CrTiTaO6 (P42nm), (110) surface, ending in 3 O over Cr2Ti2Ta2O6, from the bulk band edges
functional: r²SCAN+U
electron affinity: 4.96 eV

Al1 In1 N2 (I-42d, no. 122), carbon incorporated on the nitrogen sublattice, μ<sub>i</sub> fixed by the host's decomposition phases
functional: r²SCAN with HSE06 band edges
formation energy with Fermi level in mid gap: 3.89 eV

alpha-calcium fluoride, oxygen incorporated on the fluorine sublattice complexed with a vacant fluorine site
functional: PBE0
remark: the host may rearrange around O_F–v_F(+2); the host may rearrange around O_F(+1)
binding energy (positive if they attract) (O_F(+1) + v_F(+1) → O_F–v_F(+2)): -0.36 eV

F12 Mn1 Ta2 (P-1, no. 2)
functional: r²SCAN+U+rVV10
layer electron affinity: 3.86 eV
layer net moment: 5 μB per formula unit
layer thickness between outermost nuclei: 7.57 Å
layer spacing in the crystal: 8.34 Å
shortest contact between layers: 2.78 Å